Simulation summary

At the r2SCAN+rVV10 level, tetragonal InBa2O3I [No. 129] shows a mh* (ab plane) of 1.1 m_e. According to r²SCAN, tetragonal K2RbAsO4 [No. 121] has a mh* (ab plane) of 5.5 m_e.